First-principles data

Q: What does r²SCANh give for K3CdB5O10 [P21/c]?
A: The calculated energy gap is 5.41 eV.